r2SCAN on r2SCAN+rVV10 geometries run on β-Si3N4(0001) carrying 6.0 F nm⁻² and 6.0 NH nm⁻², C atom (in C2H5; bonded to 3 H and C) of reacted AlEt3 (split into C4H10AlF (with F from the slab, on F) and C2H5 (on Si)), coverage = 0.67/nm2 (remark: other products may be lower) finished: ground-state q_Bader(C) = 0.01 e, final-state partial charge on C from Bader analysis, including the charge of the core hole = -1.09 e, adsorbate Bader electron gain in the core-hole state (overstates charge transfer) = 0.15
GGA-PBEsol run on α-cristobalite SiO2(101) with 4.9 single silanols per nm², band of the Si-O stretch of O bonded to Si and Zn (one mode per cell) at the reacting site after the step Zn-O-H* + HfCl4 → Zn-O-HfCl3* + HCl (earlier: ZnMe2 binds at O-H and loses Me as CH4, then H2O replaces the grafted group's Me with OH, releasing CH4), 1.6 nm² cell (remark: the product may have lower forms) finished: average length of the bonds undergoing the stretching vibration = 1.596 Å
HSE run on monoclinic HfO2, Sn_Hf–Lu_Hf complex, charge +1, spin 1, about C1 symmetry, nucleus: Lu with 7 O at 2.19 to 2.38 Å, part of the defect, 2.23 Å from the atom with the most spin (remark: the isotropic part lacks core polarization) finished: isotropic ¹⁷⁵Lu hyperfine coupling a = 5.19 MHz, anisotropic ¹⁷⁵Lu hyperfine constant b (A∥ = a + 2b) = 6.93 MHz
HSE06 on r2SCAN+rVV10 geometries run on polar orthorhombic (Pca21) ZrO2 with Ti on 12.5% of the cation sites, (001) film at +2% biaxial strain, one quasi-random Zr28Ti4O64 cell, uniform polarization reversal with the polar and spacer layers swapping roles finished: calculated electronic band gap (at the transition state) = 4.7 eV
r2SCAN+rVV10//rev-vdW-DF2 run on reaction SiH3CH3* → CH3* + SiH3* on Ni/Si-terminated NiSi(111) precovered with 5.2 CH3 per nm², slab area 1.16 × 10⁻¹⁴ cm² per cell (remark: not checked against measurements) finished: reaction energy with each species adsorbed separately = 0.14 eV
PW6B95-D3(BJ)//ωB97X-D3(BJ) run on gas-phase reaction BHCl2 + BH3 ⟶ 2 BH2Cl (remark: not checked against measurements) finished: enthalpy of reaction at 298 K = -11.0 kJ mol⁻¹
binary-encounter-Bethe (BEB) theory on G0W0 levels//ωB97X-D3(BJ) run on gaseous SiH2(tBu), name: (tert-butyl)dihydridosilicon (remark: this method missed its lab check) finished: peak total electron-impact ionisation cross-section = 16.3 Å²
DD-RSH-CAM run on ordered AlSb0.125As0.875 [F-43m, No. 216], P_Al, ordered alloy, 16e site, 3 As + 1 Sb neighbours at a mean 2.49 Å finished: (2+/+) charge transition level above the VBM = 0.75 eV, (2+/+) charge transition level below the CBM = 1.03 eV, (+/0) charge transition level above the VBM = 1.11 eV, (+/0) charge transition level below the CBM = 0.67 eV
PW6B95-D3(BJ)//ωB97X-D3(BJ) run on the gas-phase ligand exchange SiH(CH3)3 + Si(CH3)3(N(CH3)2) → SiH(CH3)2(N(CH3)2) + Si(CH3)4 (remark: not checked against measurements) finished: enthalpy of reaction at 298 K = 0.7 kJ mol⁻¹
harmonic transition-state theory on r2SCAN+rVV10//rev-vdW-DF2 run on step MoF6* + B* → MoF5* + BF* on Mo(110) with a preadsorbed B coverage of 23.2 nm⁻², slab area 1.12 × 10⁻¹⁴ cm² per cell (remark: the same calculation in rev-vdW-DF2 missed its lab check on clean surfaces' barriers; the path's real top is probably higher; only an estimate, as no saddle converged) finished: 200 °C forward rate constant per site at unit coverages, log10(k/s⁻¹) = 8.9, 300 °C forward rate constant per site at unit coverages, log10(k/s⁻¹) = 9.7, 400 °C forward rate constant per site at unit coverages, log10(k/s⁻¹) = 10.3
r2SCAN on r2SCAN+rVV10 geometries run on MgSiO3 (amorphous), reaction Si-O + H2 → Si-H + H-O of one molecule with one Si-O bond, one scissile bond (1.56 Å, chosen for a low TS), attacked Si center bound to 4 O, leaving-group O to 1 Si and 1 Mg at 144° to the scissile bond (remark: the same calculation in r2SCAN+rVV10 missed its lab check on reaction energies; a learned potential made the glass; the search is unsure in glasses with a metal; the attacked bond doesn't fully break) finished: product-state energy with the free molecule plus empty glass as the zero of energy (negative = more stable) = 1.38 eV
TASK on r2SCAN geometries run on silicon-doped GeO2 in the rutile (P42/mnm) structure (Si on 2.08% of Ge sites, 7.5×10²⁰ Si atoms per cm³), neutral dopants in a periodic supercell, undoped r2SCAN lattice parameters, without SOC (remark: not checked against measurements) finished: ΔE_V on doping (host-core aligned) = 0.015 eV, fraction of spectral weight preserved at the valence band edge = 99 %, Si-projected weight of the valence-band edge = 0.0 %, host-core-aligned shift of the conduction band minimum (CBM) with doping = 0.018 eV, unfolded spectral weight of the conduction band minimum = 100 %, Si contribution to the conduction band minimum = 0.5 %
r2SCAN molecular dynamics run on clean (111) surface of iridium, recoil ejection of Ir from the surface, outermost Ir atom (9 Ir–Ir bonds to the surface) given a recoil energy of 9.783 eV along the outward normal, 0.76 nm² cell, 0 K, single trajectory finished: attractive force drawing Ir back to the surface after 190.19 fs = 0.86 eV/Å, attractive force drawing Ir back to the surface after 250.19 fs = 0.37 eV/Å
HSE06 on r2SCAN geometries run on a-InGaZnO (In:Ga:Zn = 2:1:3), O atom (bonded to 1 In and 3 Zn; 3.92 Å from the defect) at interstitial H (charge +1; as a hydroxyl; nearest metals Zn at 2.3 Å, Ga at 2.5 Å, Ga at 2.6 Å, In at 2.6 Å and In at 2.9 Å) (remark: such values missed their lab check; a learned potential made the glass) finished: C_Q (e²qQ/h) of ¹⁷O = 1.08 MHz
LC-ωPBE-D3(BJ)/SMD//B3LYP-D4 run on aqueous Si-O scission with the HF/H3O⁺ pair as the etchant (Si(OH)3-OSi(OSiH3)3 cluster for SiO2), explicit solvation by 3 extra waters, 1 molar etchant in preassociated form, associative channel (remark: this method missed its lab check; in ωB97M-V/SMD it lies below a neighboring minimum, so is no barrier from that side) finished: ΔG of TS2 vs. separated reactants (H transfer, 25 °C) = 34.1 kJ mol⁻¹
r²SCAN run on 2H-AlN, Si_Al–Be_Al complex, charge state 0 (remark: such values missed their lab check, which had only other elements) finished: ΔE_B(Al 2p) relative to the perfect crystal (initial state, mean of 3 atoms 2.6 Å from the defect centre) = 0.04 eV, Al 2p initial-state CLS (binding-energy scale, perfect-crystal reference) of one atom at a distance of 3.4 Å from the defect centre = -0.18 eV, ΔE_B(Al 2p) relative to the perfect crystal (initial state, mean of 2 atoms 4.0 Å from the defect centre) = -0.20 eV, Al 2p initial-state CLS (binding-energy scale, perfect-crystal reference) of one atom at a distance of 4.1 Å from the defect centre = 0.25 eV, Al 2p initial-state CLS (binding-energy scale, perfect-crystal reference) of one atom at a distance of 4.6 Å from the defect centre = -0.12 eV
r²SCAN run on ZnSe:P (F-43m, N_P = 6.9×10²⁰ cm⁻³, 3.12% of Se sites), neutral dopants in a periodic supercell, undoped r2SCAN lattice parameters, without SOC (remark: the same calculation in HSE06 missed its lab check) finished: calculated Δ(E_C − E_V) on doping for the host-like band edges = -0.045 eV
r²SCAN run on polar Pca2₁ phase of HfO2 with 6.25 cat.% Y and 6.25 cat.% Ta, on a (001) polar-phase template at +2% epitaxial strain, in its own energetically favored orientation, one Hf28Y2Ta2O64 quasirandom configuration (remark: not checked against measurements) finished: energy referenced to the polar Pca21 film = -12.6 meV per formula unit
HSE run on sapphire (Al2O3), Zn_Al–C_Al complex, charge +3, spin 3/2, about C3 symmetry, nucleus: Al with 6 O at 1.84 to 2.00 Å, 1.86 Å from the atom with the most spin, mean of 3 alike (remark: a state with opposed spins is lower; the ground state is unsure; the isotropic part lacks core polarization) finished: a_iso(²⁷Al) = -6.59 MHz, ²⁷Al dipolar hyperfine coupling b (A_∥ = a_iso + 2b) = 0.43 MHz
ωB97M-V/SMD//B3LYP-D4 run on water attack on cluster-modeled GaAs (Ga(OH)2(H2O)-AsH2) with Ga-As bond rupture in aqueous solution, hydrolysis in pure water, 3 additional explicit water molecules (remark: this method missed its lab check; in ωB97M-V/SMD it lies below a neighboring minimum, so is no barrier from that side; includes the metal's uptake of water; the metal may hold too few waters) finished: Gibbs free energy of TS2 (Ga–As bond cleavage) relative to the separated reactants at 25 °C = 23.6 kJ mol⁻¹
HSE run on ordered Mg0.5Zn0.5Se [P-4m2, No. 115], Ca_Mg, ordered phase of the alloy finished: r_min(Ca–Se), charge state q = 0 = 2.75 Å, displacement of Ca from the lattice site in charge state 0 = 0.01 Å
DD-RSH-CAM run on rhombohedral YOF, Si_O (remark: an unsure finite-size correction) finished: zero-phonon line energy E_ZPL for capture of a hole by the defect with charge +5 = 5.25 eV, structural relaxation energy after a defect of charge +5 captures a hole = 1.44 eV, ⟨ħω⟩ (h⁺ capture, initial q = +5) = 47 meV, lower bound on the Huang–Rhys factor S for hole capture in charge state +5 = 30.7, ΔE_b (classical, nonradiative hole capture, q = +5) = 2.53 eV, luminescence peak if a centre of charge +5 captures a hole radiatively = 3.81 eV
r2SCAN+rVV10//rev-vdW-DF2 run on bond scission in Mo(HBr)(NH2)Br* to give Mo(NH2)Br* and HBr* on a β-Mo2N(001) slab terminated by Mo and N atoms (remark: the same calculation in rev-vdW-DF2 missed its lab check) finished: transition-state energy relative to the adsorbed reactant = 0.15 eV
HSE run on 4H-SiC, Cl_C–C_Si complex, 4H polytype, charge +2, spin 1/2, on the hexagonal site of Si and the quasi-cubic site of C, about Cs symmetry, nucleus: Si with 4 C at 1.87 to 1.92 Å, 2.8 Å from the atom with the most spin, mean of 2 alike finished: net spin within the atom's Voronoi cell = 0.011 electrons, PAW-sphere s spin population of the atom = 0.002 electrons, PAW-sphere p spin population of the atom = 0.004 electrons, d contribution to the site's PAW-sphere spin magnetisation = 0.001 electrons
RPBE run on P diffusion along the coincidence interface of Mo(001) with TiN(001), matched at 8:9 surface cells, rotated by 45°, TiN strained by -0.7% and -0.7% (remark: the same calculation in r2SCAN missed its lab check; an idealized interface) finished: energy of substitutional P above the most favourable P configuration there = 0.00 eV, energy of the P–vacancy pair on the Mo lattice sites above the P ground-state configuration there = 0.52 eV, excess energy of interstitial or interstitialcy P over the most favorable P state there = 1.03 eV
RPBE//r2SCAN+rVV10 run on (001)-(2×1) surface of Ge, clean away from the reaction site, reaction SiH2CH3* → SiH(CH3)* + H* (decomposition of an adsorbed fragment; the group's H moves to a surface Ge atom that is bonded to its site, and its Si atom bonds to a surface Ge atom that is bonded to its site) at neighbouring atoms of two dimers in one row (Ge-SiH2CH3 and Ge-H), slab model with a 2.56 nm² lateral cell (remark: r2SCAN+rVV10 missed its lab check on barriers; a state with two lone dangling bonds may have a lower, spin-polarized form; the reference surface relaxed to a lower form) finished: E_act = 0.67 eV, backward reaction barrier = 0.16 eV
HSE06 on r2SCAN geometries run on rearranged form of bare β-Ga2O3(010), then modified (O replaced by 2 F: 0.7 per nm²), recoil ejection of GaF from the surface, kick along the outward normal to the group GaF as a whole with ligands that it shared with its neighbours, which has 3 Ga-O and 1 F-Ga bonds to the surface and whose Ga lies 0.53 Å below the highest atom, 1.37 nm² cell at 0 K (remark: not checked against measurements) finished: unrelaxed removal energy of neutral GaF (all atoms fixed) = 8.89 eV
r2SCAN with HSE06 band edges run on hexagonal La2O3, Fe_La, optimal growth conditions for doping, Fe at -3.12 eV and La at -7.53 eV on a chemical-potential scale where the pure elements are 0 (remark: not checked against measurements) finished: formation energy at the VBM for charge state +3 = -1.57 eV, formation energy at the VBM for charge state +2 = -0.70 eV, formation energy at the VBM for charge state +1 = 0.28 eV, formation energy at the VBM for charge state 0 = 1.26 eV, formation energy at the VBM for charge state -1 = 4.59 eV, formation energy at the VBM for charge state -2 = 8.82 eV
r²SCAN run on a-InGaZnO (In:Ga:Zn = 5:1:6), O atom (neighbours Zn at 2.15 Å (which has 4 O), In at 2.15 Å (6 O), In at 2.17 Å (5 O), In at 2.31 Å (3 O), Zn at 2.39 Å (5 O); 4.4 Å from the defect) at an O vacancy holding one H (charge 0; as H on metal; the missing O was bonded to 1 In, 1 Ga and 1 Zn; nearest metals Ga at 2.0 Å, In at 2.1 Å, Zn at 2.5 Å, Zn at 3.3 Å and Zn at 3.7 Å) (remark: a learned potential made the glass; it may ionize in a larger cell; this form is never the stable one in HSE06) finished: integrated s spin density within the atom's PAW sphere = 0.005 electrons, atomic p spin population (PAW sphere) = 0.058 electrons
LDA run on Ga:Hf0.25Zr0.75O2 in the antipolar Pbca phase, 6.25 cation% Ga, with compensating V_O on 1.56% of O sites, no applied stress, one SQS realization with cell contents Zr23Hf7Ga2O63 (remark: not checked against measurements) finished: energy referenced to the polar Pca21 structure = -0.2 meV per formula unit
r²SCAN run on SiO2 on Si0.75Ge0.25(110) strained to Si, Si dangling bond (backed by three Si, a centre of the Pb family) with added Cl near the interface, 1.0 Å into the Si0.75Ge0.25 from interface 1 (remark: one site in one model; the site was built around H, so may be tight; a lower structure may be missing; not checked against measurements) finished: defect passivation energy with a reservoir of Cl2 molecules and a mid-gap Fermi level in Si0.75Ge0.25 (negative for an exothermic reaction) = -2.58 eV, ΔE_pass for HCl → 1/2 H2 passivation (exothermic < 0), E_F at midgap of Si0.75Ge0.25 = -1.61 eV
RPBE run on InP [F-43m], ordered alloy with Sn on 1 of 8 In sites, neutral In7SnP8 cell of symmetry F-43m, in shear on (111) along [11-2], other stresses relaxed finished: shear force per unit deformed area at 21% shear strain = 2.61 GPa, shear force per unit deformed area at 24.5% shear strain = 2.85 GPa, shear force per unit deformed area at 28% shear strain = 3.04 GPa, shear force per unit deformed area at 31.5% shear strain = 3.19 GPa, shear force per unit deformed area at 35% shear strain = 3.29 GPa, shear force per unit deformed area at 38.5% shear strain = 3.35 GPa